Formula, Symmetry, Functional, Result
CdSnVF6, P-31c, r2SCAN with spin–orbit coupling, V orbital moment for magnetization along the c axis -0.029 μ_B; V orbital magnetic moment (spin quantization axis along [1 1̄ 0]) -0.029 μ_B
Ca₃Au₆Zn₅, Pmmn, r2SCAN, ΔE_f -0.6 eV/atom
Cr2ZrO7, Pnnm, r2SCAN+U, Zr quadrupolar coupling magnitude 2.11 MHz; highest Zr NQR frequency 0.588 MHz
La(SeO3)2, C2/c, r2SCAN, EFG tensor eigenvalue V_zz for La -11.9 ×10²¹ V/m²; La-site field-gradient asymmetry parameter 0.01; La quadrupolar coupling magnitude 59.1 MHz; highest La NQR frequency 12.7 MHz; EFG tensor eigenvalue V_zz for Se -28.2 ×10²¹ V/m²; Se-site field-gradient asymmetry parameter 0.24